Calculated properties

Compound & Space group & Case & Functional & Remark & Result \\
\hline
FeAuO$_{2}$ & R$\bar{3}$m & temperature: 300, mass of: Au, mass: 63.5 & Boltzmann equation in the hybrid HSE06, with Au's mass set to 63.5 & without scattering by spins, k-mesh untested & mean lattice thermal conductivity at 300 K by the Boltzmann equation in HSE06, with one element's mass changed 21.23 W/(m K); lattice thermal conductivity in its best direction at 300 K by the Boltzmann equation in HSE06, with one element's mass changed 29.66 W/(m K); lattice thermal conductivity in its worst direction at 300 K by the Boltzmann equation in HSE06, with one element's mass changed 17.02 W/(m K); ratio of the best direction's lattice thermal conductivity to the worst's at 300 K by the Boltzmann equation in HSE06, with one element's mass changed 1.74; mean lattice thermal conductivity with one isotope of each element at 300 K by the Boltzmann equation in HSE06, with one element's mass changed 21.31 W/(m K); lattice thermal conductivity along a at 300 K by the Boltzmann equation in HSE06, with one element's mass changed 17.02 W/(m K) \\
GaCrF6 & R-3 & temperature: 300, mass of: Ga, mass: 27.0 & Boltzmann equation in the hybrid HSE06, with Ga's mass set to 27 & without scattering by spins & mean lattice thermal conductivity at 300 K by the Boltzmann equation in HSE06, with one element's mass changed 9.77 W/(m K); lattice thermal conductivity in its best direction at 300 K by the Boltzmann equation in HSE06, with one element's mass changed 12.59 W/(m K); lattice thermal conductivity in its worst direction at 300 K by the Boltzmann equation in HSE06, with one element's mass changed 8.37 W/(m K); ratio of the best direction's lattice thermal conductivity to the worst's at 300 K by the Boltzmann equation in HSE06, with one element's mass changed 1.50; mean lattice thermal conductivity with one isotope of each element at 300 K by the Boltzmann equation in HSE06, with one element's mass changed 9.79 W/(m K); lattice thermal conductivity along a at 300 K by the Boltzmann equation in HSE06, with one element's mass changed 8.37 W/(m K) \\
AlGeO$_{3}$ & P$\bar{3}$1m & temperature: 300, mass of: Al, mass: 52.0 & Boltzmann equation in the hybrid HSE06, with Al's mass set to 52 & - & mean lattice thermal conductivity at 300 K by the Boltzmann equation in HSE06, with one element's mass changed 40.58 W/(m K); lattice thermal conductivity in its best direction at 300 K by the Boltzmann equation in HSE06, with one element's mass changed 46.27 W/(m K); lattice thermal conductivity in its worst direction at 300 K by the Boltzmann equation in HSE06, with one element's mass changed 29.21 W/(m K); ratio of the best direction's lattice thermal conductivity to the worst's at 300 K by the Boltzmann equation in HSE06, with one element's mass changed 1.58; mean lattice thermal conductivity with one isotope of each element at 300 K by the Boltzmann equation in HSE06, with one element's mass changed 41.47 W/(m K); mean width of the phonons, as a share of their frequency, at 300 K by the Boltzmann equation in HSE06, with one element's mass changed 0.76 % \\
GeB$_{2}$Te & I$\bar{4}$2d & temperature: 300, mass of: B, mass: 28.0 & Boltzmann equation in the hybrid HSE06, with B's mass set to 28 & - & mean lattice thermal conductivity at 300 K by the Boltzmann equation in HSE06, with one element's mass changed 67.51 W/(m K); lattice thermal conductivity in its best direction at 300 K by the Boltzmann equation in HSE06, with one element's mass changed 68.24 W/(m K); lattice thermal conductivity in its worst direction at 300 K by the Boltzmann equation in HSE06, with one element's mass changed 66.06 W/(m K); ratio of the best direction's lattice thermal conductivity to the worst's at 300 K by the Boltzmann equation in HSE06, with one element's mass changed 1.03; mean lattice thermal conductivity with one isotope of each element at 300 K by the Boltzmann equation in HSE06, with one element's mass changed 80.34 W/(m K); mean width of the phonons, as a share of their frequency, at 300 K by the Boltzmann equation in HSE06, with one element's mass changed 0.24 % \\
LaYO2(O2) & Cm & temperature: 300, mass of: Y, mass: 138.9 & Boltzmann equation in the hybrid HSE06, with Y's mass set to 138.9 & - & mean lattice thermal conductivity at 300 K by the Boltzmann equation in HSE06, with one element's mass changed 7.08 W/(m K); lattice thermal conductivity in its best direction at 300 K by the Boltzmann equation in HSE06, with one element's mass changed 8.03 W/(m K); lattice thermal conductivity in its worst direction at 300 K by the Boltzmann equation in HSE06, with one element's mass changed 5.84 W/(m K); ratio of the best direction's lattice thermal conductivity to the worst's at 300 K by the Boltzmann equation in HSE06, with one element's mass changed 1.38; mean lattice thermal conductivity with one isotope of each element at 300 K by the Boltzmann equation in HSE06, with one element's mass changed 7.08 W/(m K); mean width of the phonons, as a share of their frequency, at 300 K by the Boltzmann equation in HSE06, with one element's mass changed 2.16 % \\
delafossite copper indium oxide & - & temperature: 300, mass of: O, mass: 64.0 & Boltzmann equation in the hybrid HSE06, with O's mass set to 64 & - & mean lattice thermal conductivity at 300 K by the Boltzmann equation in HSE06, with one element's mass changed 16.84 W/(m K); lattice thermal conductivity in its best direction at 300 K by the Boltzmann equation in HSE06, with one element's mass changed 22.12 W/(m K); lattice thermal conductivity in its worst direction at 300 K by the Boltzmann equation in HSE06, with one element's mass changed 14.20 W/(m K); ratio of the best direction's lattice thermal conductivity to the worst's at 300 K by the Boltzmann equation in HSE06, with one element's mass changed 1.56; mean lattice thermal conductivity with one isotope of each element at 300 K by the Boltzmann equation in HSE06, with one element's mass changed 17.01 W/(m K); mean width of the phonons, as a share of their frequency, at 300 K by the Boltzmann equation in HSE06, with one element's mass changed 1.20 % \\
MnPtO$_{4}$ & P2/m & temperature: 300, mass of: Pt, mass: 55.0 & Boltzmann equation in the hybrid HSE06, with Pt's mass set to 55 & without scattering by spins & mean lattice thermal conductivity at 300 K by the Boltzmann equation in HSE06, with one element's mass changed 42.24 W/(m K); lattice thermal conductivity in its best direction at 300 K by the Boltzmann equation in HSE06, with one element's mass changed 63.51 W/(m K); lattice thermal conductivity in its worst direction at 300 K by the Boltzmann equation in HSE06, with one element's mass changed 28.87 W/(m K); ratio of the best direction's lattice thermal conductivity to the worst's at 300 K by the Boltzmann equation in HSE06, with one element's mass changed 2.20; mean lattice thermal conductivity with one isotope of each element at 300 K by the Boltzmann equation in HSE06, with one element's mass changed 42.37 W/(m K); lattice thermal conductivity along a at 300 K by the Boltzmann equation in HSE06, with one element's mass changed 30.72 W/(m K) \\
PdPtS$_{2}$ & Pmmm & temperature: 300, mass of: S, mass: 79.0 & Boltzmann equation in the hybrid HSE06, with S's mass set to 79 & - & mean lattice thermal conductivity at 300 K by the Boltzmann equation in HSE06, with one element's mass changed 45.33 W/(m K); lattice thermal conductivity in its best direction at 300 K by the Boltzmann equation in HSE06, with one element's mass changed 59.17 W/(m K); lattice thermal conductivity in its worst direction at 300 K by the Boltzmann equation in HSE06, with one element's mass changed 35.41 W/(m K); ratio of the best direction's lattice thermal conductivity to the worst's at 300 K by the Boltzmann equation in HSE06, with one element's mass changed 1.67; mean lattice thermal conductivity with one isotope of each element at 300 K by the Boltzmann equation in HSE06, with one element's mass changed 47.20 W/(m K); mean width of the phonons, as a share of their frequency, at 300 K by the Boltzmann equation in HSE06, with one element's mass changed 0.30 % \\
ScHSe & P$\bar{6}$m2 & temperature: 300, grain: 20, mass of: Sc, mass: 79.0 & Boltzmann equation in the hybrid HSE06, with Sc's mass set to 79 & - & mean lattice thermal conductivity at 300 K by the Boltzmann equation in HSE06, with one element's mass changed 26.96 W/(m K); lattice thermal conductivity in its best direction at 300 K by the Boltzmann equation in HSE06, with one element's mass changed 32.79 W/(m K); lattice thermal conductivity in its worst direction at 300 K by the Boltzmann equation in HSE06, with one element's mass changed 24.05 W/(m K); ratio of the best direction's lattice thermal conductivity to the worst's at 300 K by the Boltzmann equation in HSE06, with one element's mass changed 1.36; mean lattice thermal conductivity with one isotope of each element at 300 K by the Boltzmann equation in HSE06, with one element's mass changed 32.39 W/(m K); mean width of the phonons, as a share of their frequency, at 300 K by the Boltzmann equation in HSE06, with one element's mass changed 0.31 % \\
cubic BaSnO3 & Pm-3m & temperature: 300, mass of: O, mass: 8.0 & Boltzmann equation in the hybrid HSE06, with O's mass set to 8 & - & mean lattice thermal conductivity at 300 K by the Boltzmann equation in HSE06, with one element's mass changed 10.24 W/(m K); lattice thermal conductivity in its best direction at 300 K by the Boltzmann equation in HSE06, with one element's mass changed 10.24 W/(m K); lattice thermal conductivity in its worst direction at 300 K by the Boltzmann equation in HSE06, with one element's mass changed 10.24 W/(m K); ratio of the best direction's lattice thermal conductivity to the worst's at 300 K by the Boltzmann equation in HSE06, with one element's mass changed 1.00; mean lattice thermal conductivity with one isotope of each element at 300 K by the Boltzmann equation in HSE06, with one element's mass changed 10.47 W/(m K); mean width of the phonons, as a share of their frequency, at 300 K by the Boltzmann equation in HSE06, with one element's mass changed 2.38 % \\
LiAlGeSi$_{6}$As$_{2}$ & P3m1 & temperature: 300, mass of: Ge, mass: 28.1 & Boltzmann equation in the hybrid HSE06, with Ge's mass set to 28.1 & - & mean lattice thermal conductivity at 300 K by the Boltzmann equation in HSE06, with one element's mass changed 28.30 W/(m K); lattice thermal conductivity in its best direction at 300 K by the Boltzmann equation in HSE06, with one element's mass changed 40.29 W/(m K); lattice thermal conductivity in its worst direction at 300 K by the Boltzmann equation in HSE06, with one element's mass changed 4.32 W/(m K); ratio of the best direction's lattice thermal conductivity to the worst's at 300 K by the Boltzmann equation in HSE06, with one element's mass changed 9.32; mean lattice thermal conductivity with one isotope of each element at 300 K by the Boltzmann equation in HSE06, with one element's mass changed 29.31 W/(m K); mean width of the phonons, as a share of their frequency, at 300 K by the Boltzmann equation in HSE06, with one element's mass changed 0.54 % \\
Na$_{6}$Ni$_{3}$Si$_{34}$ & R$\bar{3}$m & temperature: 300, mass of: Na, mass: 28.1 & Boltzmann equation in the hybrid HSE06, with Na's mass set to 28.1 & without scattering by electrons; metallic, and in good metals electrons carry most of the heat; the lattice part leaves out scattering by electrons, so may be too high & mean lattice thermal conductivity at 300 K by the Boltzmann equation in HSE06, with one element's mass changed 4.70 W/(m K); lattice thermal conductivity in its best direction at 300 K by the Boltzmann equation in HSE06, with one element's mass changed 4.77 W/(m K); lattice thermal conductivity in its worst direction at 300 K by the Boltzmann equation in HSE06, with one element's mass changed 4.66 W/(m K); ratio of the best direction's lattice thermal conductivity to the worst's at 300 K by the Boltzmann equation in HSE06, with one element's mass changed 1.02; mean lattice thermal conductivity with one isotope of each element at 300 K by the Boltzmann equation in HSE06, with one element's mass changed 4.76 W/(m K); lattice thermal conductivity along a at 300 K by the Boltzmann equation in HSE06, with one element's mass changed 4.66 W/(m K) \\
potassium cuprate(III) & Cmcm & temperature: 300, mass of: K, mass: 12.5 & Boltzmann equation in the hybrid HSE06, with K's mass set to 12.5 & - & mean lattice thermal conductivity at 300 K by the Boltzmann equation in HSE06, with one element's mass changed 8.14 W/(m K); lattice thermal conductivity in its best direction at 300 K by the Boltzmann equation in HSE06, with one element's mass changed 18.82 W/(m K); lattice thermal conductivity in its worst direction at 300 K by the Boltzmann equation in HSE06, with one element's mass changed 2.20 W/(m K); ratio of the best direction's lattice thermal conductivity to the worst's at 300 K by the Boltzmann equation in HSE06, with one element's mass changed 8.55; mean lattice thermal conductivity with one isotope of each element at 300 K by the Boltzmann equation in HSE06, with one element's mass changed 8.20 W/(m K); mean width of the phonons, as a share of their frequency, at 300 K by the Boltzmann equation in HSE06, with one element's mass changed 2.88 % \\
cristobalite-type BAsO4 & I-4 & temperature: 300, mass of: As, mass: 31.0 & Boltzmann equation in the hybrid HSE06, with As's mass set to 31 & - & mean lattice thermal conductivity at 300 K by the Boltzmann equation in HSE06, with one element's mass changed 40.76 W/(m K); lattice thermal conductivity in its best direction at 300 K by the Boltzmann equation in HSE06, with one element's mass changed 43.43 W/(m K); lattice thermal conductivity in its worst direction at 300 K by the Boltzmann equation in HSE06, with one element's mass changed 35.43 W/(m K); ratio of the best direction's lattice thermal conductivity to the worst's at 300 K by the Boltzmann equation in HSE06, with one element's mass changed 1.23; mean lattice thermal conductivity with one isotope of each element at 300 K by the Boltzmann equation in HSE06, with one element's mass changed 40.94 W/(m K); mean width of the phonons, as a share of their frequency, at 300 K by the Boltzmann equation in HSE06, with one element's mass changed 0.74 % \\
Cs$_{3}$KHf$_{2}$O$_{6}$ & P2$_{1}$/m & temperature: 300, mass of: K, mass: 133.0 & Boltzmann equation in the hybrid HSE06, with K's mass set to 133 & - & mean lattice thermal conductivity at 300 K by the Boltzmann equation in HSE06, with one element's mass changed 0.82 W/(m K); lattice thermal conductivity in its best direction at 300 K by the Boltzmann equation in HSE06, with one element's mass changed 1.51 W/(m K); lattice thermal conductivity in its worst direction at 300 K by the Boltzmann equation in HSE06, with one element's mass changed 0.42 W/(m K); ratio of the best direction's lattice thermal conductivity to the worst's at 300 K by the Boltzmann equation in HSE06, with one element's mass changed 3.60; mean lattice thermal conductivity with one isotope of each element at 300 K by the Boltzmann equation in HSE06, with one element's mass changed 0.82 W/(m K); mean width of the phonons, as a share of their frequency, at 300 K by the Boltzmann equation in HSE06, with one element's mass changed 7.20 % \\
double perovskite strontium aluminum tantalate & - & temperature: 300, mass of: Sr, mass: 152.0 & Boltzmann equation in the hybrid HSE06, with Sr's mass set to 152 & - & mean lattice thermal conductivity at 300 K by the Boltzmann equation in HSE06, with one element's mass changed 8.61 W/(m K); lattice thermal conductivity in its best direction at 300 K by the Boltzmann equation in HSE06, with one element's mass changed 8.61 W/(m K); lattice thermal conductivity in its worst direction at 300 K by the Boltzmann equation in HSE06, with one element's mass changed 8.61 W/(m K); ratio of the best direction's lattice thermal conductivity to the worst's at 300 K by the Boltzmann equation in HSE06, with one element's mass changed 1.00; mean lattice thermal conductivity with one isotope of each element at 300 K by the Boltzmann equation in HSE06, with one element's mass changed 8.65 W/(m K); mean width of the phonons, as a share of their frequency, at 300 K by the Boltzmann equation in HSE06, with one element's mass changed 2.03 % \\
BaSnIr$_{2}$O$_{6}$ & C2/m & temperature: 300, mass of: Ba, mass: 40.0 & Boltzmann equation in the hybrid HSE06, with Ba's mass set to 40 & - & mean lattice thermal conductivity at 300 K by the Boltzmann equation in HSE06, with one element's mass changed 17.56 W/(m K); lattice thermal conductivity in its best direction at 300 K by the Boltzmann equation in HSE06, with one element's mass changed 25.74 W/(m K); lattice thermal conductivity in its worst direction at 300 K by the Boltzmann equation in HSE06, with one element's mass changed 3.64 W/(m K); ratio of the best direction's lattice thermal conductivity to the worst's at 300 K by the Boltzmann equation in HSE06, with one element's mass changed 7.08; mean lattice thermal conductivity with one isotope of each element at 300 K by the Boltzmann equation in HSE06, with one element's mass changed 17.82 W/(m K); mean width of the phonons, as a share of their frequency, at 300 K by the Boltzmann equation in HSE06, with one element's mass changed 0.84 % \\
delafossite copper scandium oxide & R$\bar{3}$m & temperature: 300, mass of: Sc, mass: 175.0 & Boltzmann equation in the hybrid HSE06, with Sc's mass set to 175 & - & mean lattice thermal conductivity at 300 K by the Boltzmann equation in HSE06, with one element's mass changed 27.03 W/(m K); lattice thermal conductivity in its best direction at 300 K by the Boltzmann equation in HSE06, with one element's mass changed 37.33 W/(m K); lattice thermal conductivity in its worst direction at 300 K by the Boltzmann equation in HSE06, with one element's mass changed 21.87 W/(m K); ratio of the best direction's lattice thermal conductivity to the worst's at 300 K by the Boltzmann equation in HSE06, with one element's mass changed 1.71; mean lattice thermal conductivity with one isotope of each element at 300 K by the Boltzmann equation in HSE06, with one element's mass changed 27.27 W/(m K); mean width of the phonons, as a share of their frequency, at 300 K by the Boltzmann equation in HSE06, with one element's mass changed 1.39 % \\
CaPtO$_{3}$ & Cmcm & temperature: 300, mass of: Ca, mass: 87.6 & Boltzmann equation in the hybrid HSE06, with Ca's mass set to 87.6 & - & mean lattice thermal conductivity at 300 K by the Boltzmann equation in HSE06, with one element's mass changed 24.75 W/(m K); lattice thermal conductivity in its best direction at 300 K by the Boltzmann equation in HSE06, with one element's mass changed 43.00 W/(m K); lattice thermal conductivity in its worst direction at 300 K by the Boltzmann equation in HSE06, with one element's mass changed 10.66 W/(m K); ratio of the best direction's lattice thermal conductivity to the worst's at 300 K by the Boltzmann equation in HSE06, with one element's mass changed 4.04; mean lattice thermal conductivity with one isotope of each element at 300 K by the Boltzmann equation in HSE06, with one element's mass changed 25.70 W/(m K); mean width of the phonons, as a share of their frequency, at 300 K by the Boltzmann equation in HSE06, with one element's mass changed 0.73 % \\
AgGaSi2AsP3 & P1 & temperature: 300, grain: 50, mass of: As, mass: 31.0 & Boltzmann equation in the hybrid HSE06, with As's mass set to 31 & - & mean lattice thermal conductivity at 300 K by the Boltzmann equation in HSE06, with one element's mass changed 15.14 W/(m K); lattice thermal conductivity in its best direction at 300 K by the Boltzmann equation in HSE06, with one element's mass changed 16.11 W/(m K); lattice thermal conductivity in its worst direction at 300 K by the Boltzmann equation in HSE06, with one element's mass changed 13.30 W/(m K); ratio of the best direction's lattice thermal conductivity to the worst's at 300 K by the Boltzmann equation in HSE06, with one element's mass changed 1.21; mean lattice thermal conductivity with one isotope of each element at 300 K by the Boltzmann equation in HSE06, with one element's mass changed 15.37 W/(m K); mean width of the phonons, as a share of their frequency, at 300 K by the Boltzmann equation in HSE06, with one element's mass changed 0.77 % \\
Ba2CuTeO6 & Cmc21 & temperature: 300, mass of: Te, mass: 183.8 & Boltzmann equation in the hybrid HSE06, with Te's mass set to 183.8 & without scattering by spins & mean lattice thermal conductivity at 300 K by the Boltzmann equation in HSE06, with one element's mass changed 1.87 W/(m K); lattice thermal conductivity in its best direction at 300 K by the Boltzmann equation in HSE06, with one element's mass changed 2.31 W/(m K); lattice thermal conductivity in its worst direction at 300 K by the Boltzmann equation in HSE06, with one element's mass changed 1.50 W/(m K); ratio of the best direction's lattice thermal conductivity to the worst's at 300 K by the Boltzmann equation in HSE06, with one element's mass changed 1.55; mean lattice thermal conductivity with one isotope of each element at 300 K by the Boltzmann equation in HSE06, with one element's mass changed 1.88 W/(m K); lattice thermal conductivity along a at 300 K by the Boltzmann equation in HSE06, with one element's mass changed 2.31 W/(m K) \\
MgSc2S4 & Fd-3m & temperature: 300, mass of: Mg, mass: 112.4 & Boltzmann equation in the hybrid HSE06, with Mg's mass set to 112.4 & - & mean lattice thermal conductivity at 300 K by the Boltzmann equation in HSE06, with one element's mass changed 9.08 W/(m K); lattice thermal conductivity in its best direction at 300 K by the Boltzmann equation in HSE06, with one element's mass changed 9.08 W/(m K); lattice thermal conductivity in its worst direction at 300 K by the Boltzmann equation in HSE06, with one element's mass changed 9.08 W/(m K); ratio of the best direction's lattice thermal conductivity to the worst's at 300 K by the Boltzmann equation in HSE06, with one element's mass changed 1.00; mean lattice thermal conductivity with one isotope of each element at 300 K by the Boltzmann equation in HSE06, with one element's mass changed 9.29 W/(m K); mean width of the phonons, as a share of their frequency, at 300 K by the Boltzmann equation in HSE06, with one element's mass changed 1.27 % \\
ScAl(BO$_{3}$)$_{2}$ & R$\bar{3}$ & temperature: 300, grain: 20, mass of: Al, mass: 45.0 & Boltzmann equation in the hybrid HSE06, with Al's mass set to 45 & - & mean lattice thermal conductivity at 300 K by the Boltzmann equation in HSE06, with one element's mass changed 18.86 W/(m K); lattice thermal conductivity in its best direction at 300 K by the Boltzmann equation in HSE06, with one element's mass changed 20.17 W/(m K); lattice thermal conductivity in its worst direction at 300 K by the Boltzmann equation in HSE06, with one element's mass changed 16.24 W/(m K); ratio of the best direction's lattice thermal conductivity to the worst's at 300 K by the Boltzmann equation in HSE06, with one element's mass changed 1.24; mean lattice thermal conductivity with one isotope of each element at 300 K by the Boltzmann equation in HSE06, with one element's mass changed 19.00 W/(m K); mean width of the phonons, as a share of their frequency, at 300 K by the Boltzmann equation in HSE06, with one element's mass changed 0.91 % \\
TiGe2O6 & P42/mnm & temperature: 300, grain: 20, mass of: Ge, mass: 47.9 & Boltzmann equation in the hybrid HSE06, with Ge's mass set to 47.9 & - & mean lattice thermal conductivity at 300 K by the Boltzmann equation in HSE06, with one element's mass changed 19.43 W/(m K); lattice thermal conductivity in its best direction at 300 K by the Boltzmann equation in HSE06, with one element's mass changed 23.73 W/(m K); lattice thermal conductivity in its worst direction at 300 K by the Boltzmann equation in HSE06, with one element's mass changed 17.28 W/(m K); ratio of the best direction's lattice thermal conductivity to the worst's at 300 K by the Boltzmann equation in HSE06, with one element's mass changed 1.37; mean lattice thermal conductivity with one isotope of each element at 300 K by the Boltzmann equation in HSE06, with one element's mass changed 19.87 W/(m K); mean width of the phonons, as a share of their frequency, at 300 K by the Boltzmann equation in HSE06, with one element's mass changed 1.57 % \\
LuN & Fm-3m & temperature: 300, mass of: N, mass: 6.0 & Boltzmann equation in the hybrid HSE06, with N's mass set to 6 & - & mean lattice thermal conductivity at 300 K by the Boltzmann equation in HSE06, with one element's mass changed 35.07 W/(m K); lattice thermal conductivity in its best direction at 300 K by the Boltzmann equation in HSE06, with one element's mass changed 35.07 W/(m K); lattice thermal conductivity in its worst direction at 300 K by the Boltzmann equation in HSE06, with one element's mass changed 35.07 W/(m K); ratio of the best direction's lattice thermal conductivity to the worst's at 300 K by the Boltzmann equation in HSE06, with one element's mass changed 1.00; mean lattice thermal conductivity with one isotope of each element at 300 K by the Boltzmann equation in HSE06, with one element's mass changed 35.09 W/(m K); mean width of the phonons, as a share of their frequency, at 300 K by the Boltzmann equation in HSE06, with one element's mass changed 1.34 % \\
dicobalt trioxide & Pbcn & temperature: 300, mass of: Co, mass: 102.9 & Boltzmann equation in the hybrid HSE06, with Co's mass set to 102.9 & - & mean lattice thermal conductivity at 300 K by the Boltzmann equation in HSE06, with one element's mass changed 61.03 W/(m K); lattice thermal conductivity in its best direction at 300 K by the Boltzmann equation in HSE06, with one element's mass changed 67.10 W/(m K); lattice thermal conductivity in its worst direction at 300 K by the Boltzmann equation in HSE06, with one element's mass changed 48.99 W/(m K); ratio of the best direction's lattice thermal conductivity to the worst's at 300 K by the Boltzmann equation in HSE06, with one element's mass changed 1.37; mean lattice thermal conductivity with one isotope of each element at 300 K by the Boltzmann equation in HSE06, with one element's mass changed 61.18 W/(m K); mean width of the phonons, as a share of their frequency, at 300 K by the Boltzmann equation in HSE06, with one element's mass changed 0.37 % \\
ordered ZnSe$_{0.5}$S$_{0.5}$ & P$\bar{4}$m2 & temperature: 300, mass of: Se, mass: 32.1 & Boltzmann equation in the hybrid HSE06, with Se's mass set to 32.1 & - & mean lattice thermal conductivity at 300 K by the Boltzmann equation in HSE06, with one element's mass changed 27.35 W/(m K); lattice thermal conductivity in its best direction at 300 K by the Boltzmann equation in HSE06, with one element's mass changed 27.44 W/(m K); lattice thermal conductivity in its worst direction at 300 K by the Boltzmann equation in HSE06, with one element's mass changed 27.16 W/(m K); ratio of the best direction's lattice thermal conductivity to the worst's at 300 K by the Boltzmann equation in HSE06, with one element's mass changed 1.01; mean lattice thermal conductivity with one isotope of each element at 300 K by the Boltzmann equation in HSE06, with one element's mass changed 29.85 W/(m K); mean width of the phonons, as a share of their frequency, at 300 K by the Boltzmann equation in HSE06, with one element's mass changed 1.97 % \\
3R-copper(I) gallium oxide & - & temperature: 300, mass of: Ga, mass: 27.0 & Boltzmann equation in the hybrid HSE06, with Ga's mass set to 27 & - & mean lattice thermal conductivity at 300 K by the Boltzmann equation in HSE06, with one element's mass changed 38.69 W/(m K); lattice thermal conductivity in its best direction at 300 K by the Boltzmann equation in HSE06, with one element's mass changed 52.68 W/(m K); lattice thermal conductivity in its worst direction at 300 K by the Boltzmann equation in HSE06, with one element's mass changed 31.69 W/(m K); ratio of the best direction's lattice thermal conductivity to the worst's at 300 K by the Boltzmann equation in HSE06, with one element's mass changed 1.66; mean lattice thermal conductivity with one isotope of each element at 300 K by the Boltzmann equation in HSE06, with one element's mass changed 39.39 W/(m K); mean width of the phonons, as a share of their frequency, at 300 K by the Boltzmann equation in HSE06, with one element's mass changed 1.40 % \\
AgMn$_{4}$O$_{8}$ & Cm & temperature: 300, mass of: Ag, mass: 45.0 & Boltzmann equation in the hybrid HSE06, with Ag's mass set to 45 & without scattering by spins, k-mesh untested & mean lattice thermal conductivity at 300 K by the Boltzmann equation in HSE06, with one element's mass changed 13.61 W/(m K); lattice thermal conductivity in its best direction at 300 K by the Boltzmann equation in HSE06, with one element's mass changed 28.99 W/(m K); lattice thermal conductivity in its worst direction at 300 K by the Boltzmann equation in HSE06, with one element's mass changed 4.61 W/(m K); ratio of the best direction's lattice thermal conductivity to the worst's at 300 K by the Boltzmann equation in HSE06, with one element's mass changed 6.29; mean lattice thermal conductivity with one isotope of each element at 300 K by the Boltzmann equation in HSE06, with one element's mass changed 13.67 W/(m K); lattice thermal conductivity along a at 300 K by the Boltzmann equation in HSE06, with one element's mass changed 5.09 W/(m K) \\
ZnGe$_{8}$S & Imm2 & temperature: 300, mass of: S, mass: 72.6 & Boltzmann equation in the hybrid HSE06, with S's mass set to 72.6 & - & mean lattice thermal conductivity at 300 K by the Boltzmann equation in HSE06, with one element's mass changed 15.38 W/(m K); mean lattice thermal conductivity with one isotope of each element at 300 K by the Boltzmann equation in HSE06, with one element's mass changed 16.44 W/(m K); mean width of the phonons, as a share of their frequency, at 300 K by the Boltzmann equation in HSE06, with one element's mass changed 0.69 %; share of the lattice thermal conductivity that is tunnelling between modes at 300 K by the Boltzmann equation in HSE06, with one element's mass changed 3.73 %; share of the heat-carrying phonons' scattering that is by four-phonon collisions at 300 K by the Boltzmann equation in HSE06, with one element's mass changed 8.5 %; free path beyond which half of the heat is carried at 300 K by the Boltzmann equation in HSE06, with one element's mass changed 122.5 nm \\